| compound | symmetry | case | functional | remark | result |
|---|---|---|---|---|---|
| periclase (MgO) | - | Sc–Ti complex (Sc_{Mg}–Ti_{Mg}), most favourable atomic arrangement for each defect charge | HSE | the supercell may bias an open shell's anisotropy; not checked against measurements | min eig(P_ij), elastic dipole tensor, q = +1, E_F − E_VBM = 0 (positive for expansion) 5.6 eV; middle principal elastic dipole moment at charge +1, Fermi level at VBM (sign convention: positive expands the crystal) 7.7 eV; largest principal value of the elastic dipole tensor in charge state +1 with the Fermi level at the VBM (positive for lattice expansion) 9.4 eV |
| α-Al2O3 | R-3c | Ge on Al's site next to Y on Al's site, in its lowest form at each charge | r²SCAN | not checked against measurements | min eig(P_ij), elastic dipole tensor, q = -1, E_F − E_VBM = 0 (positive for expansion) 18.7 eV; middle principal elastic dipole moment at charge -1, Fermi level at VBM (sign convention: positive expands the crystal) 49.0 eV; largest principal value of the elastic dipole tensor in charge state -1 with the Fermi level at the VBM (positive for lattice expansion) 51.2 eV |
| zinc-blende GaP | - | Ag on the Ga site (Ag_{Ga}), most favourable atomic arrangement for each defect charge | DD-r2SCAN | the spin is unsure; not checked against measurements | lowest principal value of the force dipole tensor at defect charge q = 0 (positive when it dilates the crystal) -0.3 eV; middle principal value of the elastic dipole tensor P_ij at q = 0 (positive = expands the crystal) 0.6 eV; elastic dipole tensor, max. principal value (q = 0, > 0 for expansion) 7.3 eV |
| monoclinic ZrO2 | - | Ca–Si complex (Ca_{Zr}–Si_{Zr}), most favourable atomic arrangement for each defect charge | HSE | not checked against measurements | min eig(P_ij), elastic dipole tensor, q = -2, E_F − E_VBM = 0 (positive for expansion) -6.4 eV; middle principal elastic dipole moment at charge -2, Fermi level at VBM (sign convention: positive expands the crystal) 9.3 eV; largest principal value of the elastic dipole tensor in charge state -2 with the Fermi level at the VBM (positive for lattice expansion) 19.1 eV |
| 4H-SiC | P63mc | Cl on C's site next to Mg on Si's site, in its lowest form at each charge | r²SCAN | not checked against measurements | min eig(P_ij), elastic dipole tensor, q = -1, E_F − E_VBM = 0 (positive for expansion) 18.8 eV; middle principal elastic dipole moment at charge -1, Fermi level at VBM (sign convention: positive expands the crystal) 27.3 eV; largest principal value of the elastic dipole tensor in charge state -1 with the Fermi level at the VBM (positive for lattice expansion) 30.0 eV |
| cubic diamond (C) | - | Be–vacancy complex (Be_{C}–V_{C}), most favourable atomic arrangement for each defect charge | DD-r2SCAN | - | min eig(P_ij), elastic dipole tensor, q = -2, E_F − E_VBM = 0 (positive for expansion) -12.0 eV; middle principal elastic dipole moment at charge -2, Fermi level at VBM (sign convention: positive expands the crystal) 14.7 eV; largest principal value of the elastic dipole tensor in charge state -2 with the Fermi level at the VBM (positive for lattice expansion) 14.7 eV |
| monoclinic Ga2O3 | - | Ca–Mg complex (Ca_{Ga}–Mg_{Ga}), most favourable atomic arrangement for each defect charge | DD-r2SCAN | the pair may not be bound; the supercell may bias an open shell's anisotropy; not checked against measurements | min eig(P_ij), elastic dipole tensor, q = -1, E_F − E_VBM = 0 (positive for expansion) 17.5 eV; middle principal elastic dipole moment at charge -1, Fermi level at VBM (sign convention: positive expands the crystal) 20.0 eV; largest principal value of the elastic dipole tensor in charge state -1 with the Fermi level at the VBM (positive for lattice expansion) 25.0 eV |
| bixbyite In2O3 | Ia-3 | Mo–F complex (Mo_{In}–F_{i}), most favourable atomic arrangement for each defect charge | HSE | the supercell may bias an open shell's anisotropy; not checked against measurements | min eig(P_ij), elastic dipole tensor, q = +1, E_F − E_VBM = 0 (positive for expansion) -1.5 eV; middle principal elastic dipole moment at charge +1, Fermi level at VBM (sign convention: positive expands the crystal) 0.7 eV; largest principal value of the elastic dipole tensor in charge state +1 with the Fermi level at the VBM (positive for lattice expansion) 4.6 eV |
| diamond cubic Si | Fd-3m | Pt on Si's site next to Sb on Si's site, in its lowest form at each charge | DD-r2SCAN | the spin is unsure | lowest principal value of the force dipole tensor at defect charge q = 0 (positive when it dilates the crystal) -1.5 eV; middle principal value of the elastic dipole tensor P_ij at q = 0 (positive = expands the crystal) 6.1 eV; elastic dipole tensor, max. principal value (q = 0, > 0 for expansion) 14.8 eV |
| wurtzite AlN | - | Si–Ti complex (Si_{Al}–Ti_{Al}), most favourable atomic arrangement for each defect charge | r²SCAN | not checked against measurements | min eig(P_ij), elastic dipole tensor, q = -1, E_F − E_VBM = 0 (positive for expansion) -2.8 eV; middle principal elastic dipole moment at charge -1, Fermi level at VBM (sign convention: positive expands the crystal) 11.1 eV; largest principal value of the elastic dipole tensor in charge state -1 with the Fermi level at the VBM (positive for lattice expansion) 14.2 eV |
| monoclinic HfO2 | P21/c | Sr on Hf's site next to a vacancy of O, in its lowest form at each charge | r²SCAN | not checked against measurements | min eig(P_ij), elastic dipole tensor, q = -2, E_F − E_VBM = 0 (positive for expansion) 6.9 eV; middle principal elastic dipole moment at charge -2, Fermi level at VBM (sign convention: positive expands the crystal) 13.3 eV; largest principal value of the elastic dipole tensor in charge state -2 with the Fermi level at the VBM (positive for lattice expansion) 23.0 eV |
| rutile SnO2 | P42/mnm | Os on Sn's site, in its lowest form at each charge | DD-r2SCAN | the supercell may bias an open shell's anisotropy; not checked against measurements | lowest principal value of the force dipole tensor at defect charge q = 0 (positive when it dilates the crystal) -5.4 eV; middle principal value of the elastic dipole tensor P_ij at q = 0 (positive = expands the crystal) -4.8 eV; elastic dipole tensor, max. principal value (q = 0, > 0 for expansion) -2.0 eV |
| low quartz (SiO2) | - | Ge–Li complex (Ge_{Si}–Li_{i}), most favourable atomic arrangement for each defect charge | DD-r2SCAN | not checked against measurements | min eig(P_ij), elastic dipole tensor, q = -1, E_F − E_VBM = 0 (positive for expansion) 1.3 eV; middle principal elastic dipole moment at charge -1, Fermi level at VBM (sign convention: positive expands the crystal) 8.4 eV; largest principal value of the elastic dipole tensor in charge state -1 with the Fermi level at the VBM (positive for lattice expansion) 15.1 eV |
| β-Si3N4 | P6_3/m | C–vacancy complex (C_{Si}–V_{Si}), most favourable atomic arrangement for each defect charge | HSE | the spin is unsure; the supercell may bias an open shell's anisotropy; not checked against measurements | lowest principal value of the force dipole tensor at defect charge q = 0 (positive when it dilates the crystal) -12.8 eV; middle principal value of the elastic dipole tensor P_ij at q = 0 (positive = expands the crystal) -10.8 eV; elastic dipole tensor, max. principal value (q = 0, > 0 for expansion) 15.2 eV |
| zinc-blende GaAs | - | Au on the Ga site (Au_{Ga}), most favourable atomic arrangement for each defect charge | HSE | - | min eig(P_ij), elastic dipole tensor, q = -1, E_F − E_VBM = 0 (positive for expansion) -1.8 eV; middle principal elastic dipole moment at charge -1, Fermi level at VBM (sign convention: positive expands the crystal) 3.6 eV; largest principal value of the elastic dipole tensor in charge state -1 with the Fermi level at the VBM (positive for lattice expansion) 3.6 eV |
| HfZrO4 | Pc | Sc on Hf's site next to Y on Hf's site, an ordered alloy, in its lowest form at each charge | HSE | not checked against measurements | lowest principal value of the force dipole tensor at defect charge q = 0 (positive when it dilates the crystal) 9.4 eV; middle principal value of the elastic dipole tensor P_ij at q = 0 (positive = expands the crystal) 17.4 eV; elastic dipole tensor, max. principal value (q = 0, > 0 for expansion) 23.5 eV |
| rutile GeO2 | - | N–N complex (N_{O}–N_{O}), most favourable atomic arrangement for each defect charge | HSE | not checked against measurements | min eig(P_ij), elastic dipole tensor, q = +2, E_F − E_VBM = 0 (positive for expansion) 12.8 eV; middle principal elastic dipole moment at charge +2, Fermi level at VBM (sign convention: positive expands the crystal) 17.4 eV; largest principal value of the elastic dipole tensor in charge state +2 with the Fermi level at the VBM (positive for lattice expansion) 26.7 eV |
| sinoite (Si2N2O) | - | Pd in an interstitial position (Pd_{i}), in the lowest-energy configuration along its migration path | DD-r2SCAN | not checked against measurements | lowest principal value of the force dipole tensor at defect charge q = 0 (positive when it dilates the crystal) 2.9 eV; middle principal value of the elastic dipole tensor P_ij at q = 0 (positive = expands the crystal) 3.3 eV; elastic dipole tensor, max. principal value (q = 0, > 0 for expansion) 4.7 eV |
| zinc-blende ZnS | F-43m | Cr on the Zn site (Cr_{Zn}), most favourable atomic arrangement for each defect charge | r²SCAN | not checked against measurements | min eig(P_ij), elastic dipole tensor, q = +1, E_F − E_VBM = 0 (positive for expansion) 0.2 eV; middle principal elastic dipole moment at charge +1, Fermi level at VBM (sign convention: positive expands the crystal) 0.5 eV; largest principal value of the elastic dipole tensor in charge state +1 with the Fermi level at the VBM (positive for lattice expansion) 4.8 eV |
| A-La2O3 | - | Ca in an interstitial position (Ca_{i}), in the lowest-energy configuration along its migration path | HSE | not checked against measurements | min eig(P_ij), elastic dipole tensor, q = +2, E_F − E_VBM = 0 (positive for expansion) 9.5 eV; middle principal elastic dipole moment at charge +2, Fermi level at VBM (sign convention: positive expands the crystal) 9.5 eV; largest principal value of the elastic dipole tensor in charge state +2 with the Fermi level at the VBM (positive for lattice expansion) 12.9 eV |
| ZB InP | - | Ag on the In site (Ag_{In}), most favourable atomic arrangement for each defect charge | DD-r2SCAN | - | lowest principal value of the force dipole tensor at defect charge q = 0 (positive when it dilates the crystal) -4.7 eV; middle principal value of the elastic dipole tensor P_ij at q = 0 (positive = expands the crystal) -3.9 eV; elastic dipole tensor, max. principal value (q = 0, > 0 for expansion) 1.5 eV |
| wurtzite GaN | P63mc | Fe on Ga's site next to a vacancy of N, in its lowest form at each charge | DD-r2SCAN | not checked against measurements | lowest principal value of the force dipole tensor at defect charge q = 0 (positive when it dilates the crystal) -4.6 eV; middle principal value of the elastic dipole tensor P_ij at q = 0 (positive = expands the crystal) -1.6 eV; elastic dipole tensor, max. principal value (q = 0, > 0 for expansion) -1.5 eV |
| rhombohedral LaAlO3 | R-3c | Hf on Al's site next to interstitial H, in its lowest form at each charge | r²SCAN | rough, as the host's stress is far from linear; not checked against measurements | lowest principal value of the force dipole tensor at defect charge q = 0 (positive when it dilates the crystal) 14.6 eV; middle principal value of the elastic dipole tensor P_ij at q = 0 (positive = expands the crystal) 23.8 eV; elastic dipole tensor, max. principal value (q = 0, > 0 for expansion) 36.6 eV |
| wurtzite ZnO | P63mc | In on Zn's site next to a vacancy of Zn, in its lowest form at each charge | HSEsol | not checked against measurements | min eig(P_ij), elastic dipole tensor, q = -1, E_F − E_VBM = 0 (positive for expansion) -1.0 eV; middle principal elastic dipole moment at charge -1, Fermi level at VBM (sign convention: positive expands the crystal) 6.7 eV; largest principal value of the elastic dipole tensor in charge state -1 with the Fermi level at the VBM (positive for lattice expansion) 6.8 eV |
| cubic BAs | F-43m | Mn in an interstitial position (Mn_{i}), in the lowest-energy configuration along its migration path | HSE | not checked against measurements | lowest principal value of the force dipole tensor at defect charge q = 0 (positive when it dilates the crystal) 8.5 eV; middle principal value of the elastic dipole tensor P_ij at q = 0 (positive = expands the crystal) 8.5 eV; elastic dipole tensor, max. principal value (q = 0, > 0 for expansion) 12.7 eV |